AgAl2S3I [Cm] by OFR2 → calculated band gap 2.1 eV
Cd2SeS [P3m1], 1 + 1 superlattice by r2SCAN+rVV10 → calculated band gap 1.2 eV
beta-Si3N4 [P6_3/m], -2.25% uniaxial strain along [11-20] by LDA → calculated band gap 4.0 eV; vs experimental value: unstrained Si3N4 (amorphous): band gap = 5.0 eV (approximate value)
RbInMo2O8 [P-3m1] by DD-RSH-CAM → calculated band gap 8.3 eV
Na2ThP2 [P-3m1], +4.5% uniaxial strain along [0001], other dimensions held by r2SCAN+SOC → calculated band gap 1.7 eV
LiLa2AuO2Te2 [P-4m2], -0.75% biaxial strain in the (001) plane by HSE06 → calculated band gap 2.0 eV
KLiCdSe2 [I-4m2] by r2SCAN0 → calculated band gap 3.3 eV
ZnBiP [I2_12_12_1] by HSE06 → calculated band gap 0.0 eV